Calculated properties

Within DFT-r2SCAN, TaPdNiTe3 (P21/m) is found to have a DOS near E$_F$ (about ±0.4 eV) of 0.442 states/eV per atom.

ZrCd (P4/nmm, No. 129) was studied in MS-B86bl, where its DOS near E$_F$ (about ±0.4 eV) equals 0.707 states/eV per atom.

Within DFT-HSE06, a neutral calcium antisite on the tellurium site ($\mathrm{Ca_{Te}}$) (next to 3 Ca, 1 Sc and 2 Y) in Ca$_4$Y$_3$ScTe$_8$ (R$\bar{3}$m, No. 166) (32-atom supercell) is found to have a DOS near E$_F$ (about ±0.4 eV) of 0.393 states/eV per atom.

RhZn7 (Fm-3m) was studied in optB86b-vdW, where its DOS near E$_F$ (about ±0.4 eV) equals 0.342 states/eV per atom.

Within HISS, a neutral tantalum monovacancy ($\mathrm{V_{Ta}}$) (site 1 of 2) in ZrTa$_3$C$_4$ (Pmmm, No. 47) (32-atom supercell) (remark: doubtful) is found to have a DOS near E$_F$ (about ±0.4 eV) of 0.184 states/eV per atom.

A neutral boron antisite on the chlorine site ($\mathrm{B_{Cl}}$) (4-fold site) in Sc$_4$BBrCl$_4$ (C2/m, No. 12) (30-atom supercell) was studied in DFT-PBEsol, where its DOS near E$_F$ (about ±0.4 eV) equals 0.325 states/eV per atom.

A neutral cobalt monovacancy ($\mathrm{V_{Co}}$) in CaCoMnGe$_2$ (I$\bar{4}$m2, No. 119) (25-atom supercell) was studied in r2SCAN+rVV10 (remark: doubtful: the cells may be in different spin or electronic states, so their differences needn't come from the stated change), where its DOS near E$_F$ (about ±0.4 eV) equals 0.548 states/eV per atom, its spin polarization P close to the Fermi level equals 2.37 % and its total spin magnetic moment of the cell equals 20.13 μ_B.

Within MS0, Pd$_{16}$Te$_{15}$Cl (P$\bar{6}$m2, No. 187) is found to have a DOS near E$_F$ (about ±0.4 eV) of 0.511 states/eV per atom.

Oxygen replacing nitrogen ($\mathrm{O_{N}}$) (site 3 of 3) in Ti$_2$Nb$_2$CN$_3$ (P4mm, No. 99) (1/12 substitution) was studied in DFT-HSE06, where its DOS near E$_F$ (about ±0.4 eV) equals 0.347 states/eV per atom.

Within DFT-PBEsol, a neutral carbon antisite on the nitrogen site ($\mathrm{C_{N}}$) (site 3 of 3) in Zr$_8$C$_3$N$_4$ (C2/m, No. 12) (30-atom supercell) is found to have a DOS near E$_F$ (about ±0.4 eV) of 0.245 states/eV per atom.

Y$_2$Ni$_2$Al$_3$Ga (Cm, No. 8) was studied in r2SCAN+rVV10, where its DOS near E$_F$ (about ±0.4 eV) equals 0.405 states/eV per atom and its enthalpy of mixing ΔH$_{mix}$ from the Cmcm end members YNiGa$_2$ and YNiAl$_2$ equals -0.568 meV per atom.

Cu11SbAs4Se16 (P1) was studied in DFT-PBEsol, where its DOS near E$_F$ (about ±0.4 eV) equals 0.454 states/eV per atom.

Hf$_3$Ge$_2$ (P4/mbm, No. 127) was studied in optB86b-vdW, where its DOS near E$_F$ (about ±0.4 eV) equals 0.670 states/eV per atom.

Zr$_2$Zn$_3$Al$_2$Sn (F222, No. 22) was studied in DFT (LDA), where its DOS near E$_F$ (about ±0.4 eV) equals 0.265 states/eV per atom.

Within DFT-HSE06, a neutral scandium antisite on the bismuth site ($\mathrm{Sc_{Bi}}$) in Sc$_5$Si$_2$Bi (Fmmm, No. 69) (32-atom supercell) is found to have a DOS near E$_F$ (about ±0.4 eV) of 0.810 states/eV per atom.

Within DFT-HSE06, fluorine replacing nitrogen ($\mathrm{F_{N}}$) in rock-salt chromium(III) nitride (1/16 substitution) (remark: not the ground state) is found to have a DOS near E$_F$ (about ±0.4 eV) of 0.126 states/eV per atom, a spin polarization P close to the Fermi level of 26.49 %, a total spin magnetic moment of the cell of 48.45 μ_B and a highest spin magnetic moment among all atomic sites of 2.716 μ_B.